Calculations on KScHf2O6 in P4/mmm, No. 123 with GGA-PBE yield a theoretical lowest direct band-gap energy E_dir of 2.071 eV.